DFT results

Ta3Si2 in P4/mbm, #127 was studied in DFT (r2SCAN), where its average QTAIM atomic volume of Ta equals 15.3 Å3 and its average QTAIM atomic volume of Si equals 16.1 Å3. Mn2Au3 in C2/m, #12 was studied in DFT (r2SCAN), where its average QTAIM atomic volume of Mn equals 11.5 Å3 and its average QTAIM atomic volume of Au equals 19.8 Å3. TiNiB in Cmcm, #63 was studied in DFT (r2SCAN), where its average QTAIM atomic volume of Ti equals 8.6 Å3, its average QTAIM atomic volume of Ni equals 13.2 Å3 and its average QTAIM atomic volume of B equals 9.4 Å3. Within DFT (r2SCAN), Pt6B in C2/c, #15 is found to have an average QTAIM atomic volume of Pt of 16.0 Å3 and an average QTAIM atomic volume of B of 4.7 Å3. Within r2SCAN+U, Ba2Fe2AlF11 in P32, #145 is found to have an average QTAIM atomic volume of Ba of 23.7 Å3, an average QTAIM atomic volume of Fe of 10.0 Å3, an average QTAIM atomic volume of Al of 3.0 Å3 and an average QTAIM atomic volume of F of 13.7 Å3. Within r2SCAN+rVV10, C3H6CdO6 in C2/c, #15 is found to have an average QTAIM atomic volume of Cd of 14.3 Å3, an average QTAIM atomic volume of H of 3.2 Å3, an average QTAIM atomic volume of C of 6.3 Å3 and an average QTAIM atomic volume of O of 16.2 Å3. V6W3Mo in P21/m, #11 was studied in DFT (r2SCAN), where its average QTAIM atomic volume of V equals 11.0 Å3, its average QTAIM atomic volume of W equals 19.4 Å3 and its average QTAIM atomic volume of Mo equals 18.4 Å3. Within DFT (r2SCAN), AgPdTe2 in Pmma, #51 is found to have an average QTAIM atomic volume of Ag of 19.2 Å3, an average QTAIM atomic volume of Pd of 17.8 Å3 and an average QTAIM atomic volume of Te of 28.5 Å3. Ti4Zn3 in P6/mmm, #191 was studied in DFT (r2SCAN), where its average QTAIM atomic volume of Ti equals 14.0 Å3 and its average QTAIM atomic volume of Zn equals 17.3 Å3. Within DFT (r2SCAN), Ca3Ir4Al7 in C2/m, #12 is found to have an average QTAIM atomic volume of Ca of 12.7 Å3, an average QTAIM atomic volume of Ir of 37.3 Å3 and an average QTAIM atomic volume of Al of 9.7 Å3. Within r2SCAN+rVV10, SrLaCuTe3 in Pnma, #62 is found to have an average QTAIM atomic volume of Sr of 20.8 Å3, an average QTAIM atomic volume of La of 22.8 Å3, an average QTAIM atomic volume of Cu of 16.9 Å3 and an average QTAIM atomic volume of Te of 43.0 Å3. Fe2RhPt in Cmmm, #65 was studied in DFT (r2SCAN), where its average QTAIM atomic volume of Fe equals 10.0 Å3, its average QTAIM atomic volume of Rh equals 16.1 Å3 and its average QTAIM atomic volume of Pt equals 18.0 Å3.